Simulation summary

ZnCd4Te5 in I-4m2
functional: r²SCAN+rVV10
enthalpy of formation: -0.51 eV/atom

AlScZnO4 in Cmcm
functional: r2SCAN
enthalpy of formation: -2.96 eV/atom